Relaxed structures from a DFT study of Ga on Mg's site next to Ga on Mg's site in MgO (Fm-3m)

They can include metastable forms and reference structures, such as a clean host or a free molecule. Learned potentials proposed many of the starting structures, and made any amorphous part.

A periodic cell (Ga2Mg78O80, charge +2), relaxed in HSE06:
160
Lattice="4.2019 8.4039 -8.4039 8.4039 8.4039 4.2019 8.4039 -8.4039 4.2019" pbc="T T T"
Mg 4.201 6.285 -6.284
O 6.297 6.317 -6.314
Mg 8.409 6.299 -6.299
Mg 6.322 8.404 -6.266
Mg 8.409 10.51 -6.299
Ga 12.586 0 -4.183
O 8.41 2.09 -4.202
Mg 10.486 2.121 -4.202
O 2.101 4.195 -4.193
Mg 4.204 4.203 -4.201
O 6.3 4.202 -4.202
Mg 8.401 4.205 -4.203
O 10.516 4.195 -4.204
Mg 12.604 4.232 -4.202
O 4.203 6.313 -4.209
Mg 6.305 6.3 -4.197
O 8.403 6.304 -4.205
Mg 10.504 6.306 -4.207
O 6.294 8.404 -4.205
Mg 8.406 8.404 -4.202
O 10.502 8.404 -4.21
O 8.403 10.505 -4.205
Mg 10.504 10.503 -4.207
O 10.516 12.614 -4.204
Mg 12.604 12.577 -4.202
O 12.619 0 -2.187
Mg 6.331 0.001 -2.1
O 8.416 0.001 -2.114
Mg 10.488 0.001 -2.082
O 2.095 2.013 -2.096
Mg 4.221 2.121 -2.102
O 6.296 2.09 -2.102
Mg 8.405 2.105 -2.1
O 10.514 2.095 -2.108
Mg 12.605 2.12 -2.082
O 14.701 2.088 -2.112
O 4.19 4.195 -2.099
Mg 6.305 4.205 -2.101
O 8.407 4.202 -2.102
Mg 10.503 4.203 -2.102
O 12.605 4.195 -2.111
Mg 14.708 4.207 -2.097
O 6.303 6.304 -2.099
Mg 8.401 6.3 -2.107
O 10.503 6.313 -2.095
Mg 12.606 6.305 -2.104
O 14.703 6.303 -2.099
Mg 16.801 6.301 -2.103
O 8.412 8.404 -2.098
Mg 10.504 8.404 -2.135
O 12.591 8.404 -2.092
Mg 14.702 8.404 -2.105
O 16.809 8.404 -2.088
Mg 8.401 10.509 -2.107
O 10.503 10.496 -2.095
Mg 12.606 10.504 -2.104
O 14.703 10.506 -2.099
Mg 16.801 10.508 -2.103
Mg 10.503 12.606 -2.102
O 12.605 12.613 -2.111
Mg 14.708 12.602 -2.097
O 2.032 0.001 -0.069
Mg 6.309 -2.103 0.001
O 8.407 -2.101 -0.002
Mg 10.504 -2.099 0.002
Mg 4.24 0.001 0.019
O 6.301 0.001 -0.014
Mg 8.408 0.001 0.003
O 10.519 0.001 -0.009
Mg 12.606 0.001 0.033
Mg 2.118 2.126 0.017
O 4.191 2.088 -0.006
Mg 6.309 2.104 0.001
O 8.407 2.102 -0.002
Mg 10.504 2.1 0.002
O 12.607 2.092 -0.007
Mg 14.709 2.105 0.005
Mg 4.205 4.207 0.002
O 6.304 4.202 0.001
Mg 8.402 4.198 -0.004
O 10.505 4.209 0.009
Mg 12.607 4.202 0.001
O 14.703 4.203 0
Mg 16.805 4.2 -0.001
Mg 6.297 6.299 -0.005
O 8.409 6.317 0.01
Mg 10.505 6.285 -0.02
O 12.596 6.31 0.006
Mg 14.705 6.3 -0.002
O 16.814 6.314 0
Mg 18.89 6.284 0
Mg 8.384 8.404 -0.038
Mg 12.622 8.404 -0.02
O 14.694 8.404 0.012
Mg 16.779 8.404 -0.002
O 18.994 8.404 -0.012
Mg 10.505 10.524 -0.02
O 12.596 10.499 0.006
Mg 14.705 10.509 -0.002
O 10.491 8.404 0.086
Mg 6.299 -4.197 2.098
O 8.414 -4.217 2.11
Mg 10.506 -4.172 2.1
O 6.303 -2.101 2.097
Mg 8.404 -2.093 2.099
O 10.505 -2.098 2.101
Mg 12.606 -2.098 2.105
O 4.189 0.001 2.086
Mg 6.31 0.001 2.102
O 8.405 0.001 2.095
Mg 10.504 0.001 2.105
O 12.608 0.001 2.108
Mg 14.704 0.001 2.1
O 6.303 2.102 2.097
Mg 8.404 2.095 2.099
O 10.505 2.099 2.101
Mg 12.606 2.099 2.105
O 14.707 2.101 2.103
Mg 6.299 4.198 2.098
O 8.414 4.218 2.11
Mg 10.506 4.173 2.1
O 12.594 4.21 2.102
Mg 14.709 4.2 2.101
O 16.81 4.203 2.1
O 6.313 6.317 2.106
Mg 8.387 6.279 2.083
Mg 12.624 6.284 2.1
O 14.7 6.314 2.1
Mg 16.809 6.3 2.102
O 18.918 6.31 2.094
O 10.499 6.392 2.106
Ga 10.524 8.404 2.081
O 12.519 8.404 2.112
O 8.472 8.404 2.169
O 8.409 -6.391 4.196
O 10.494 -4.217 4.192
O 8.403 -2.098 4.201
Mg 10.504 -2.093 4.203
O 12.605 -2.101 4.205
Mg 8.405 0.001 4.197
O 10.503 0.001 4.207
Mg 12.598 0.001 4.2
O 14.719 0.001 4.216
O 8.403 2.099 4.201
Mg 10.504 2.095 4.203
O 12.605 2.102 4.205
Mg 14.701 2.106 4.197
O 16.813 2.088 4.212
O 10.494 4.218 4.192
Mg 12.609 4.198 4.204
O 14.708 4.202 4.203
Mg 16.806 4.207 4.198
Mg 10.522 6.279 4.219
O 12.595 6.317 4.196
O 8.409 6.392 4.196
O 12.604 -4.201 6.301
Mg 14.668 0.001 6.283
O 14.717 2.088 6.308
Mg 16.79 2.126 6.285
O 12.604 4.202 6.301

A periodic cell (Ga2Mg78O80), relaxed in HSE06:
160
Lattice="4.2019 8.4039 -8.4039 8.4039 8.4039 4.2019 8.4039 -8.4039 4.2019" pbc="T T T"
O 8.389 4.202 -6.296
Mg 4.199 6.3 -6.308
O 6.301 6.291 -6.304
Mg 8.405 6.314 -6.294
Mg 6.3 8.402 -6.298
O 8.404 8.406 -6.3
Mg 8.403 10.505 -6.298
O 8.41 2.106 -4.199
Mg 10.511 2.105 -4.204
O 2.103 4.202 -4.199
Mg 4.2 4.202 -4.198
O 6.302 4.202 -4.201
Mg 8.408 4.202 -4.2
O 10.491 4.202 -4.223
O 4.202 6.288 -4.201
Mg 6.312 6.298 -4.198
O 8.41 6.299 -4.199
Mg 10.511 6.3 -4.204
O 6.323 8.376 -4.2
Mg 8.408 8.4 -4.198
O 10.507 8.398 -4.202
O 8.425 10.486 -4.2
Mg 10.507 10.493 -4.199
O 10.515 12.606 -4.203
Mg 12.587 12.606 -4.187
O 12.618 4.203 -2.289
Mg 6.299 0.004 -2.104
O 8.404 0 -2.099
Mg 10.508 -0.002 -2.097
O 12.606 -0.026 -2.122
O 2.1 2.106 -2.105
Mg 4.201 2.108 -2.092
O 6.3 2.105 -2.099
Mg 8.402 2.102 -2.096
O 10.507 2.114 -2.091
Mg 12.612 2.092 -2.104
O 14.709 2.097 -2.104
O 4.208 4.202 -2.102
Mg 6.298 4.202 -2.108
O 8.397 4.202 -2.107
Mg 10.516 4.202 -2.117
Mg 14.722 4.202 -2.117
O 6.3 6.299 -2.099
Mg 8.402 6.303 -2.096
O 10.507 6.291 -2.091
Mg 12.612 6.313 -2.104
O 14.709 6.308 -2.104
Mg 16.807 6.304 -2.096
Mg 6.299 8.401 -2.104
O 8.403 8.405 -2.099
Mg 10.507 8.407 -2.097
O 12.606 8.43 -2.121
Mg 14.704 8.407 -2.097
O 16.808 8.403 -2.099
Mg 8.405 10.507 -2.104
O 10.507 10.508 -2.099
Mg 12.603 10.508 -2.106
O 14.705 10.517 -2.102
Mg 16.809 10.495 -2.092
Mg 10.505 12.606 -2.091
O 12.607 12.606 -2.101
Mg 14.696 12.606 -2.079
Ga 12.659 4.202 -0.054
Mg 6.295 -2.102 0.001
O 8.396 -2.103 -0.001
Mg 10.495 -2.107 -0.001
Mg 12.607 -0.062 -0.001
O 2.099 -0.007 -0.009
Mg 4.199 0.002 0.005
O 6.299 -0.005 0
Mg 8.397 -0.003 -0.004
O 10.484 -0.017 0.008
O 12.607 1.898 -0.001
Mg 2.098 2.104 -0.002
O 4.202 2.101 0.004
Mg 6.294 2.089 -0.001
O 8.382 2.085 0.004
Mg 10.513 2.093 -0.011
Mg 14.708 2.091 -0.005
Mg 4.203 4.202 -0.001
O 6.297 4.202 0.006
Mg 8.329 4.202 -0.013
O 14.891 4.203 -0.01
Mg 16.861 4.202 0
Mg 6.294 6.316 -0.001
O 8.382 6.32 0.004
Mg 10.512 6.312 -0.011
Mg 14.709 6.314 -0.005
O 16.829 6.322 0.002
Mg 18.911 6.316 0.003
O 12.607 6.505 -0.001
Mg 8.397 8.408 -0.004
O 10.484 8.421 0.008
O 14.727 8.432 0.002
Mg 16.812 8.409 0.004
O 18.911 8.411 0
Mg 12.607 8.466 -0.001
Mg 10.495 10.512 -0.001
O 12.605 10.52 0.001
Mg 14.715 10.51 0.004
O 10.282 4.203 0.113
Mg 6.304 -4.202 2.102
O 8.405 -4.202 2.089
Mg 10.512 -4.202 2.096
O 6.302 -2.1 2.099
Mg 8.402 -2.095 2.095
O 10.504 -2.105 2.097
Mg 12.605 -2.107 2.11
Mg 6.3 -0.003 2.101
O 8.41 0.009 2.099
Mg 10.506 -0.023 2.098
O 12.596 -0.017 2.121
O 6.307 2.105 2.102
Mg 8.386 2.091 2.097
Mg 12.615 2.093 2.093
O 14.696 2.113 2.099
O 10.498 2.167 2.105
O 4.223 4.202 2.084
Mg 6.286 4.202 2.104
O 8.437 4.202 2.134
Ga 10.511 4.202 2.092
Mg 14.72 4.202 2.091
O 16.826 4.202 2.118
O 10.498 6.238 2.105
O 6.307 6.3 2.102
Mg 8.386 6.314 2.097
Mg 12.615 6.312 2.093
O 14.696 6.292 2.099
Mg 16.809 6.302 2.098
O 18.911 6.3 2.103
O 8.41 8.396 2.099
Mg 10.506 8.428 2.098
O 12.596 8.421 2.121
O 12.49 4.203 2.321
Mg 8.411 -4.201 4.144
O 8.405 -6.322 4.179
O 10.527 -4.202 4.178
O 8.405 -2.081 4.179
Mg 10.502 -2.103 4.2
O 12.606 -2.1 4.206
Mg 8.403 0.002 4.199
O 10.503 0.008 4.193
Mg 12.603 -0.001 4.207
O 14.702 0.006 4.202
O 8.404 2.104 4.196
Mg 10.505 2.091 4.218
O 12.597 2.086 4.223
Mg 14.699 2.103 4.203
O 16.8 2.103 4.201
O 10.466 4.202 4.165
O 14.707 4.202 4.208
Mg 16.804 4.202 4.202
O 8.404 6.3 4.196
Mg 10.505 6.313 4.218
O 12.597 6.319 4.223
Mg 8.403 8.403 4.199
Mg 12.611 4.202 4.276
Mg 14.704 0.004 6.303
O 14.706 2.101 6.301
Mg 16.806 2.096 6.297

A periodic cell (Ga2Mg78O80, charge -2), relaxed in HSE06:
160
Lattice="4.2019 8.4039 -8.4039 8.4039 8.4039 4.2019 8.4039 -8.4039 4.2019" pbc="T T T"
O 8.399 4.208 -6.301
Mg 4.208 6.309 -6.315
O 6.301 6.275 -6.267
Mg 8.402 6.317 -6.302
Mg 8.402 10.492 -6.302
Mg 6.307 8.404 -6.214
O 8.488 8.404 -6.215
O 8.382 2.118 -4.206
Mg 10.515 2.095 -4.216
O 12.598 2.304 -4.196
Mg 4.193 4.2 -4.194
O 6.299 4.196 -4.196
Mg 8.401 4.202 -4.206
O 10.484 4.224 -4.205
O 4.198 6.29 -4.182
Mg 6.297 6.29 -4.194
O 8.402 6.298 -4.196
Mg 10.499 6.299 -4.205
O 6.313 8.404 -4.169
Mg 8.414 8.404 -4.19
O 10.528 8.404 -4.192
O 8.402 10.511 -4.196
Mg 10.499 10.51 -4.205
O 10.484 12.584 -4.205
O 12.598 14.505 -4.196
Mg 6.35 0 -2.097
O 8.397 0 -2.089
Mg 10.523 0 -2.13
Mg 4.191 2.095 -2.088
O 6.324 2.118 -2.098
Mg 8.411 2.104 -2.111
O 10.506 2.097 -2.111
Mg 12.612 2.096 -2.113
O 14.705 2.13 -2.065
O 2.108 2.304 -2.108
O 4.221 4.224 -2.099
Mg 6.304 4.202 -2.098
O 8.406 4.196 -2.108
Mg 10.513 4.2 -2.11
O 12.605 4.23 -2.079
Mg 14.699 4.205 -2.1
O 16.803 4.197 -2.099
O 6.304 6.298 -2.108
Mg 8.409 6.29 -2.11
O 10.508 6.29 -2.122
Mg 12.6 6.31 -2.088
O 14.701 6.309 -2.095
Mg 16.796 6.291 -2.1
O 8.393 8.404 -2.135
Mg 10.518 8.404 -2.146
O 12.627 8.404 -2.115
Mg 14.698 8.404 -2.099
Mg 8.409 10.519 -2.11
O 10.508 10.519 -2.122
Mg 12.6 10.498 -2.088
O 14.701 10.5 -2.095
Mg 16.796 10.517 -2.1
Mg 10.513 12.608 -2.11
O 12.605 12.579 -2.079
Mg 14.699 12.604 -2.1
O 12.601 0 -1.923
O 10.508 8.404 -0.179
Mg 8.399 8.404 -0.09
O 10.505 -4.174 -0.023
Mg 6.314 -2.113 -0.003
O 8.409 -2.095 -0.007
Mg 10.509 -2.094 -0.014
Mg 4.294 0 0.015
O 6.343 0 0.026
Mg 8.411 0.001 -0.003
O 10.482 0.001 0.013
Mg 12.591 0 0.044
Mg 2.108 2.078 0.009
O 4.239 2.13 0.005
Mg 6.314 2.114 -0.003
O 8.409 2.096 -0.007
Mg 10.509 2.095 -0.014
O 12.601 2.115 0.02
Mg 14.701 2.115 0.008
Mg 4.201 4.205 -0.001
O 6.307 4.208 -0.003
Mg 8.41 4.2 -0.002
O 10.505 4.175 -0.023
Mg 12.597 4.204 0.008
O 14.703 4.209 0.006
Mg 16.805 4.203 -0.004
Mg 6.304 6.317 -0.002
O 8.404 6.275 -0.037
Mg 10.498 6.309 0.011
O 12.604 6.308 0.009
Mg 14.699 6.3 0.009
O 16.785 6.287 -0.004
Mg 18.918 6.31 -0.014
Mg 12.586 8.404 0.028
O 14.712 8.404 -0.013
Mg 16.759 8.404 -0.005
O 18.727 8.404 -0.01
Mg 10.498 10.5 0.011
O 12.603 10.501 0.009
Mg 14.699 10.508 0.009
O 2.404 0 0.302
O 8.1 8.404 1.798
Mg 6.302 -4.199 2.101
O 8.386 -4.156 2.08
Mg 10.498 -4.144 2.106
O 6.31 -2.099 2.104
Mg 8.398 -2.094 2.091
O 10.501 -2.084 2.101
Mg 12.611 -2.105 2.103
Mg 6.318 0 2.121
O 8.406 0.001 2.107
Mg 10.495 0 2.097
O 12.582 0 2.09
Mg 14.696 0 2.088
O 6.31 2.1 2.104
Mg 8.398 2.095 2.091
O 10.501 2.085 2.101
Mg 12.611 2.106 2.103
O 14.708 2.107 2.093
Mg 10.498 4.145 2.106
Mg 6.302 4.2 2.101
O 8.386 4.157 2.08
O 12.625 4.181 2.103
Mg 14.708 4.203 2.104
O 16.81 4.209 2.094
O 10.512 6.101 2.094
O 6.265 6.274 2.095
Mg 8.395 6.327 2.091
Mg 12.595 6.31 2.113
O 14.728 6.287 2.104
Mg 16.815 6.3 2.091
O 18.91 6.308 2.091
O 12.787 8.404 2.109
Ga 10.427 8.404 2.182
O 14.622 0 4.113
Ga 8.481 8.404 4.12
O 10.522 -4.156 4.222
Mg 8.409 -4.144 4.196
O 8.407 -2.084 4.201
Mg 10.51 -2.094 4.211
O 12.598 -2.099 4.198
Mg 8.413 0 4.204
O 10.501 0.001 4.195
Mg 12.59 0 4.181
O 8.406 2.085 4.201
Mg 10.51 2.095 4.211
O 12.598 2.1 4.198
Mg 14.708 2.088 4.2
O 16.808 2.13 4.165
Mg 8.409 4.145 4.196
O 10.522 4.157 4.222
Mg 12.605 4.2 4.201
O 14.711 4.197 4.199
Mg 16.814 4.205 4.2
Mg 10.512 6.327 4.211
O 12.643 6.274 4.207
O 12.565 0 6.276
Mg 14.614 0 6.287
O 14.669 2.13 6.297
Mg 16.8 2.078 6.293

A periodic cell (Ga2Mg78O80, charge +2), relaxed in DD-r2SCAN (33.3% exact exchange):
160
Lattice="4.1658 8.3316 -8.3316 8.3316 8.3316 4.1658 8.3316 -8.3316 4.1658" pbc="T T T"
O 6.243 6.262 -6.259
Mg 4.165 6.23 -6.229
Mg 8.337 6.244 -6.244
Mg 6.268 8.332 -6.213
Mg 8.337 10.419 -6.244
O 8.338 2.072 -4.165
Mg 10.395 2.102 -4.164
O 2.083 4.159 -4.156
Mg 4.167 4.167 -4.164
O 6.245 4.165 -4.165
Mg 8.329 4.168 -4.165
O 10.425 4.158 -4.167
Mg 12.495 4.193 -4.164
Mg 6.25 6.246 -4.16
O 8.331 6.25 -4.168
O 4.166 6.257 -4.172
Mg 10.414 6.251 -4.17
O 6.24 8.332 -4.169
Mg 8.334 8.332 -4.165
O 10.411 8.332 -4.172
O 8.331 10.414 -4.168
Mg 10.414 10.412 -4.17
O 10.425 12.505 -4.167
Mg 12.495 12.471 -4.164
Ga 12.478 0 -4.146
O 12.51 0 -2.17
Mg 6.274 0 -2.081
O 8.343 0 -2.094
Mg 10.397 0 -2.062
O 2.076 1.994 -2.076
Mg 4.184 2.102 -2.083
O 6.242 2.072 -2.083
Mg 8.332 2.086 -2.08
O 10.423 2.076 -2.089
Mg 12.496 2.102 -2.063
O 14.574 2.069 -2.093
O 4.154 4.158 -2.081
Mg 6.25 4.168 -2.082
O 8.334 4.165 -2.083
Mg 10.412 4.167 -2.083
O 12.496 4.159 -2.092
Mg 14.581 4.17 -2.078
O 6.248 6.25 -2.08
Mg 8.329 6.246 -2.088
O 14.576 6.248 -2.081
Mg 16.656 6.246 -2.084
O 10.413 6.257 -2.076
Mg 12.498 6.25 -2.085
O 8.339 8.332 -2.079
Mg 10.414 8.332 -2.112
O 12.483 8.332 -2.073
Mg 14.576 8.332 -2.086
O 16.665 8.332 -2.07
Mg 8.329 10.418 -2.088
O 10.413 10.406 -2.076
Mg 12.498 10.413 -2.085
O 14.576 10.415 -2.081
Mg 16.656 10.417 -2.084
Mg 10.412 12.497 -2.083
O 12.496 12.504 -2.092
Mg 14.581 12.493 -2.078
O 2.013 0 -0.069
Mg 6.254 -2.085 0.002
O 8.335 -2.083 -0.001
Mg 10.413 -2.082 0.003
Mg 4.201 0 0.019
O 6.246 0 -0.012
Mg 8.335 0 0.004
O 10.428 0 -0.008
Mg 12.497 0 0.031
Mg 2.099 2.108 0.018
O 4.155 2.069 -0.005
Mg 6.254 2.086 0.002
O 8.335 2.083 -0.001
Mg 10.413 2.082 0.003
O 12.498 2.074 -0.006
Mg 14.582 2.086 0.006
Mg 4.168 4.17 0.003
O 6.249 4.166 0.002
Mg 8.329 4.161 -0.003
O 10.414 4.173 0.01
Mg 12.499 4.165 0.001
O 14.577 4.166 0.001
Mg 16.66 4.164 0
Mg 6.242 6.244 -0.004
Mg 10.414 6.23 -0.019
Mg 14.579 6.245 -0.001
Mg 18.726 6.23 0.001
O 8.336 6.262 0.011
O 12.487 6.255 0.008
O 16.669 6.259 0.001
Mg 8.311 8.332 -0.035
Mg 12.514 8.332 -0.019
O 14.567 8.332 0.012
Mg 16.637 8.332 0
O 18.833 8.332 -0.011
Mg 10.414 10.433 -0.019
O 12.487 10.408 0.008
Mg 14.579 10.418 -0.001
O 10.401 8.332 0.088
O 4.164 -4.166 2.082
Mg 6.245 -4.161 2.081
O 8.341 -4.182 2.093
Mg 10.415 -4.139 2.083
O 6.249 -2.084 2.08
Mg 8.331 -2.076 2.082
O 10.415 -2.081 2.084
Mg 12.497 -2.081 2.088
O 4.153 0 2.069
Mg 6.255 0 2.085
O 8.332 0 2.079
Mg 10.413 0 2.088
O 12.499 0 2.09
Mg 14.577 0 2.083
O 6.249 2.084 2.08
Mg 8.331 2.077 2.082
O 10.415 2.081 2.084
Mg 12.497 2.081 2.088
O 14.58 2.082 2.086
Mg 10.415 4.139 2.083
Mg 6.245 4.162 2.081
O 8.341 4.182 2.093
O 12.486 4.173 2.085
Mg 14.582 4.164 2.084
O 16.665 4.166 2.083
Mg 8.314 6.223 2.066
Mg 12.516 6.23 2.082
Mg 16.664 6.245 2.085
O 6.259 6.262 2.089
O 10.408 6.338 2.089
O 14.573 6.259 2.083
O 18.755 6.255 2.076
Ga 10.433 8.332 2.064
O 12.409 8.332 2.095
O 8.4 8.332 2.153
O 8.337 -6.338 4.16
O 10.403 -4.182 4.157
O 8.33 -2.081 4.166
Mg 10.413 -2.076 4.167
O 12.496 -2.084 4.17
Mg 8.332 0 4.162
O 10.412 0 4.171
Mg 12.49 0 4.165
O 14.592 0 4.181
O 8.33 2.081 4.166
Mg 10.413 2.077 4.167
O 12.496 2.084 4.17
Mg 14.574 2.087 4.162
O 16.668 2.069 4.177
O 10.403 4.182 4.157
Mg 12.5 4.162 4.169
O 14.581 4.166 4.167
Mg 16.661 4.17 4.162
Mg 10.431 6.223 4.183
O 8.337 6.338 4.16
O 12.486 6.262 4.16
O 12.495 -4.166 6.248
Mg 14.543 0 6.23
Mg 16.645 2.108 6.232
O 14.59 2.069 6.255

A periodic cell (Ga2Mg78O80), relaxed in DD-r2SCAN (33.3% exact exchange):
160
Lattice="4.1658 8.3316 -8.3316 8.3316 8.3316 4.1658 8.3316 -8.3316 4.1658" pbc="T T T"
Mg 4.162 6.244 -6.255
O 8.32 4.166 -6.236
O 6.248 6.236 -6.25
Mg 8.334 6.259 -6.238
Mg 6.248 8.325 -6.246
O 8.333 8.332 -6.246
Mg 8.332 10.412 -6.245
O 8.338 2.088 -4.161
Mg 10.422 2.087 -4.165
O 2.082 4.166 -4.164
Mg 4.162 4.166 -4.163
O 6.247 4.166 -4.165
Mg 8.336 4.166 -4.16
O 10.407 4.166 -4.179
O 4.165 6.233 -4.166
Mg 6.257 6.242 -4.162
O 8.338 6.244 -4.161
Mg 10.422 6.245 -4.165
O 6.271 8.301 -4.165
Mg 8.337 8.326 -4.162
O 10.417 8.326 -4.165
O 8.349 10.398 -4.165
Mg 10.415 10.404 -4.163
O 10.422 12.497 -4.166
Mg 12.48 12.497 -4.153
O 12.524 4.166 -2.251
O 8.331 -0.001 -2.082
Mg 10.417 -0.003 -2.078
O 12.498 -0.03 -2.105
O 2.082 2.086 -2.087
Mg 4.164 2.088 -2.075
O 6.244 2.087 -2.081
Mg 8.328 2.083 -2.077
O 10.418 2.095 -2.073
Mg 12.506 2.064 -2.088
O 14.586 2.075 -2.09
O 4.17 4.166 -2.085
Mg 6.242 4.166 -2.091
O 8.32 4.166 -2.089
Mg 10.422 4.166 -2.084
Mg 14.606 4.166 -2.11
O 6.244 6.245 -2.081
Mg 8.328 6.248 -2.077
O 10.418 6.237 -2.073
Mg 12.506 6.268 -2.088
O 14.586 6.256 -2.09
Mg 16.664 6.251 -2.08
Mg 6.244 8.329 -2.086
O 8.331 8.332 -2.082
Mg 10.417 8.335 -2.078
Mg 14.579 8.338 -2.08
O 16.664 8.331 -2.08
O 12.498 8.361 -2.105
Mg 8.33 10.417 -2.086
O 10.415 10.418 -2.082
Mg 12.494 10.42 -2.089
O 14.579 10.428 -2.084
Mg 16.666 10.404 -2.072
Mg 10.412 12.497 -2.075
O 12.496 12.497 -2.084
Mg 14.569 12.497 -2.063
Ga 12.573 4.166 -0.076
Mg 6.24 -2.085 0.003
O 8.324 -2.085 -0.001
Mg 10.404 -2.089 -0.001
Mg 12.5 -0.064 -0.003
O 2.082 -0.01 -0.01
Mg 4.163 -0.001 0.004
O 6.244 -0.007 0
Mg 8.325 -0.003 -0.004
O 10.395 -0.015 0.007
O 12.509 1.876 -0.012
Mg 2.082 2.082 -0.004
O 4.166 2.081 0.003
Mg 6.238 2.069 -0.001
O 8.306 2.064 0.003
Mg 10.425 2.081 -0.012
Mg 14.585 2.063 -0.008
Mg 4.168 4.166 -0.004
O 6.238 4.166 0.005
Mg 8.246 4.166 -0.011
O 14.743 4.166 -0.024
Mg 16.708 4.166 0
Mg 6.238 6.263 -0.001
O 8.306 6.267 0.003
Mg 10.425 6.25 -0.012
Mg 14.585 6.269 -0.008
O 16.681 6.265 0.001
Mg 18.747 6.259 0.003
O 12.509 6.455 -0.012
Mg 8.325 8.335 -0.004
O 10.395 8.347 0.007
Mg 16.669 8.338 0.004
O 18.748 8.337 0.001
Mg 12.5 8.396 -0.003
O 14.602 8.362 0.001
Mg 10.404 10.421 -0.001
O 12.496 10.43 0
Mg 14.589 10.421 0.004
O 10.168 4.166 0.11
Mg 6.253 -4.166 2.088
O 8.334 -4.166 2.074
Mg 10.42 -4.166 2.078
O 6.249 -2.083 2.084
Mg 8.33 -2.077 2.077
O 10.414 -2.086 2.079
Mg 12.496 -2.088 2.09
Mg 6.247 -0.004 2.084
O 8.338 0.009 2.081
Mg 10.417 -0.018 2.078
O 12.488 -0.015 2.101
O 6.251 2.086 2.084
Mg 8.314 2.075 2.077
Mg 12.508 2.081 2.071
O 14.57 2.095 2.079
O 10.411 2.152 2.084
O 4.186 4.166 2.066
Mg 6.233 4.166 2.087
O 8.363 4.166 2.117
Ga 10.431 4.166 2.063
Mg 14.581 4.166 2.078
O 16.674 4.166 2.095
O 6.251 6.246 2.084
O 10.411 6.18 2.084
O 14.57 6.237 2.079
Mg 16.662 6.246 2.08
O 18.747 6.245 2.084
Mg 8.314 6.256 2.077
Mg 12.508 6.25 2.071
O 8.338 8.323 2.081
O 12.488 8.346 2.101
Mg 14.576 8.335 2.08
Mg 10.417 8.35 2.078
O 12.385 4.166 2.326
O 8.335 -6.266 4.147
Mg 8.34 -4.166 4.116
O 10.436 -4.166 4.141
O 8.335 -2.065 4.147
O 10.375 4.166 4.13
Mg 10.413 -2.082 4.162
O 12.497 -2.081 4.169
Mg 8.332 0.004 4.161
O 10.413 0.01 4.155
Mg 12.495 0.001 4.17
O 14.576 0.007 4.166
O 8.332 2.087 4.158
Mg 10.416 2.077 4.181
O 12.49 2.067 4.19
Mg 14.572 2.085 4.169
O 16.655 2.085 4.165
O 14.583 4.166 4.177
Mg 16.658 4.166 4.166
O 8.332 6.245 4.158
Mg 10.416 6.255 4.181
O 12.49 6.265 4.19
Mg 8.332 8.328 4.161
Mg 12.503 4.166 4.25
Mg 14.578 0.004 6.249
O 14.581 2.083 6.25
Mg 16.662 2.077 6.243
